According to r2SCAN meta-GGA, rock-salt CdS (+1.5% strain applied along the [001] axis) has an energy relative to the unstrained cell of 1.410 meV/atom and a uniaxial stress, positive in tension of 1.453 GPa. At the SevenNet-l3i5 (machine-learned potential) level, Cs3Na3H4F2 (space group Amm2) shows a volume of 23 Å³ per atom.